Simulation summary

HISS run on Sc10Sb5As3Se2 (space group Pm) finished: volume = 23 A^3/atom